Calculated properties

compound  case  theory  remark  thermodynamically stable charge state with E_F at the valence band maximum of amorphous InGa3Zn2O8 [e]  thermodynamically stable charge state for E_F at the a-InGa3Zn2O8 CBM [e]
substitutional W on an Ga site with added H near the amorphous Al2O3/amorphous InGa3Zn2O8 interface  6.3 Å into the amorphous InGa3Zn2O8 from interface 1  HISS  one site in one model; shallow levels aren't counted; includes a wider rearrangement of the stack  4  3
O vacancy with added H near the amorphous HfO2/amorphous InGa3Zn2O8 interface  0.7 Å into the amorphous InGa3Zn2O8 from interface 2  HISS  one site in one model; shallow levels aren't counted; the passivant doesn't stay bonded at the defect; a nearby site is lower; a lower state of another sort isn't counted; includes a wider rearrangement of the stack; its depth differs with its charge  3  1